First-principles data

Within HSE, monoclinic CsCN₅O₂ (Cc, No. 9) is found to have a theoretical smallest valence-to-conduction band gap at the same k-point of 4.473 eV.

C8H26Al2N4 (P-1) (at 4.5 GPa) was studied in evGW@r2SCAN, where its theoretical smallest valence-to-conduction band gap at the same k-point equals 6.884 eV.

Within TPSSh, rhombohedral Bi₃SbSeTe₅ (R3m, No. 160) (at p = 2 GPa) is found to have a theoretical smallest valence-to-conduction band gap at the same k-point of 0.584 eV.

Within GGA-PBEsol, orthorhombic C₂H₆S₂ (P2₁2₁2₁, No. 19) (+4.5% shear deformation between [100] and [010]) is found to have a theoretical smallest valence-to-conduction band gap at the same k-point of 4.075 eV.

Within DD-RSH-CAM, triclinic C₂H₁₈CdN₂O₁₂S₂ (P1̄, No. 2) ((001)-plane biaxial strain: +1.6%, cell clamped out of plane) is found to have a theoretical smallest valence-to-conduction band gap at the same k-point of 9.887 eV.

GaVO4 (Cmcm) was studied in r²SCAN, where its theoretical smallest valence-to-conduction band gap at the same k-point equals 3.565 eV.

AgAuZnSiS4 (I-4) (-1% biaxial strain in the (001) plane) was studied in HSE, where its theoretical smallest valence-to-conduction band gap at the same k-point equals 2.042 eV, its reciprocal of the direction-averaged inverse hole effective mass equals 0.991 m_e, its strain energy per atom equals 1.076 meV per atom and its half-trace of the in-plane stress tensor (compression negative) equals -0.756 GPa.

Within GW (G₀W₀@HSE06), triclinic C₁₈H₁₄O₂Se₂ (P1̄, No. 2) ((010)-plane biaxial strain: -0.75%) is found to have a theoretical smallest valence-to-conduction band gap at the same k-point of 2.542 eV.

AgBC4N4 (P-43m) was studied in HSE03, where its theoretical smallest valence-to-conduction band gap at the same k-point equals 5.865 eV and its median optical transition energy equals 9.496 eV.

rhombohedral ordered Cd₀.₅Zn₀.₅S₀.₂₅Te₀.₇₅ (R3m, No. 160) was studied in DSH, where its theoretical smallest valence-to-conduction band gap at the same k-point equals 1.307 eV.

Within GW (G₀W₀@PBEsol), monoclinic La₂Hf₂O₇ (C2/m, No. 12) is found to have a theoretical smallest valence-to-conduction band gap at the same k-point of 5.792 eV.

AlS (Pnnm) was studied in GGA-PBEsol, where its theoretical smallest valence-to-conduction band gap at the same k-point equals 1.915 eV.

rhombohedral Al₂CS (R3̄m, No. 166) was studied in r²SCAN, where its theoretical smallest valence-to-conduction band gap at the same k-point equals 1.275 eV.

cubic Zn₄P₆N₁₂S (I4̄3m, No. 217) was studied in evGW0@r2SCAN, where its theoretical smallest valence-to-conduction band gap at the same k-point equals 6.333 eV.

cubic BaTiO₃ ((001)-plane biaxial strain: -0.8%) was studied in GW (G₀W₀@PBE), where its theoretical smallest valence-to-conduction band gap at the same k-point equals 3.181 eV. Experiment gives unstrained BaTiO3 (Pm-3m) a band gap of 3.41 eV (thermal gap from high-temperature equilibrium conductivity (above 600 C), conductivity minimum vs PO2).

trigonal Sr₂SH₂ (P3̄m1, No. 164) (+2.25% shear deformation between [11̄00] and [0001]) was studied in GGA-PBEsol, where its theoretical smallest valence-to-conduction band gap at the same k-point equals 2.834 eV.

Within r2SCAN0, tetragonal ordered Sc₀.₂₅In₀.₅Al₀.₂₅N (P4/mmm, No. 123) is found to have a theoretical smallest valence-to-conduction band gap at the same k-point of 3.542 eV.

beta-Li₃N (+3% shear deformation between [112̄0] and [11̄00]) was studied in r²SCAN, where its theoretical smallest valence-to-conduction band gap at the same k-point equals 2.642 eV.

Within PBEsol+D3(BJ), C14H10 (P21) (at 3 GPa) is found to have a theoretical smallest valence-to-conduction band gap at the same k-point of 2.610 eV.

InGa3BP5 (R3m) (-0.75% biaxial strain in the (11-20) plane) was studied in evGW0@r2SCAN, where its theoretical smallest valence-to-conduction band gap at the same k-point equals 0.969 eV.

Within HSEsol, Al3GaSe6 (Cm) (+1.5% biaxial strain in the (001) plane) is found to have a theoretical smallest valence-to-conduction band gap at the same k-point of 2.995 eV.

Within HSE, WMoTe4 (Cmm2) is found to have a theoretical smallest valence-to-conduction band gap at the same k-point of 1.472 eV.

Within HSE, BaHfAsPO8 (Cm) (+0.8% biaxial strain in the (100) plane) is found to have a theoretical smallest valence-to-conduction band gap at the same k-point of 6.496 eV, a strain energy per atom of 0.725 meV per atom and a half-trace of the in-plane stress tensor (compression negative) of 1.182 GPa.

rhombohedral Cd₅Zn₂Se₃Te₄ (R3m, No. 160) (+1.12% shear deformation between [11̄00] and [112̄0]) was studied in WC, where its theoretical smallest valence-to-conduction band gap at the same k-point equals 0.167 eV.